Computed values

According to RPBE ΔSCF on r²SCAN+rVV10 geometries, a surface Co atom (bonded to 9 Co, and to Si of the adsorbate; 0.1 Å below the adsorbate-free surface's top heavy atom) beside reacted Si(nPr)Cl3 (split into C3H7ClSi (on Co) and 2 × Cl (on Co)) on clean Co(0001) (coverage 1.19 per nm²) (remark: its lab check passed, but had no case like this; its calibration, in a metal, may not carry over; other products may be lower; about the mean of a spin-split line) has a BE(Co 2p3/2) relative to the Fermi edge with single-line experimental calibration of 778.33 eV.